Crystal  Symmetry  System  Method  Remark  Highest spin moment of any atom [μ_B]
CsHSe  #160  Hᵢ (q = 0) defect, 36-atom simulation cell  HSE06  doubtful: two programs disagree under PBEsol  0.641